First-principles data

O6 Si2 Ti1 (space group C222, no. 21), biaxial ε_∥ = -2.4%, (100) plane by DFT-LDA -> longest distance from O to its first shell of neighbours 1.779 Å, strain normal to the (100) plane 2.473 %
Ba2SrTi3O9 (space group Cmmm), +3% biaxial strain in the (001) plane by DFT (PBEsol) -> longest distance from O to its first shell of neighbours 2.061 Å, strain normal to the (001) plane -1.828 %